Calculated properties

Formula & Space group & System & Theory & Result \\
\hline
AgTi$_{2}$ (001) & #139 & 11.9 Å film & DFT-PBE & WF 3.91 eV \\
MoRuSi & #216 & - & DFT-PBEsol & heat of formation -0.24 eV atom⁻¹ \\
CdO$_{3}$Zn$_{2}$ & #44 & Cu$_\text{Zn}$, 1 in 10 & MACE-MPA-0 (machine-learned potential) & substitution energy 2.32 eV \\
sillimanite (Al$_{2}$O$_{5}$Si) & - & Si$_\text{Al}$[0] (6-fold site), 32-atom cell & DFT-r2SCAN & average nearest-neighbor outward relaxation at the defect site -0.064 Å; largest host-atom relaxation distance 0.087 Å \\
ilmenite-type NaNbO3 & R-3 & (10-11) surface, 13.3 Å film & DFT-PBE & electron affinity χ 2.39 eV \\
HfZrCN & R3m & neutral Zr vacancy, 28-atom cell & DFT (LDA) & average nearest-neighbor outward relaxation at the defect site 0.106 Å; largest host-atom relaxation distance 0.124 Å \\
bcc Fe & Im-3m & Ag substituting for Fe, 1 in 32 & TPSS & near-Fermi-level density of states (DOS, window half-width ≈ 0.4 eV) 1.044 states/eV per atom; degree of spin polarisation around E$_{F}$ -0.38 %; maximum local spin moment 2.462 μ_B \\
GeSi2N4 & Pm & In substituting for Ge (site 1 of 2), 1 in 4 & PET-OMat-S (machine-learned potential) & substitution energy 2.91 eV \\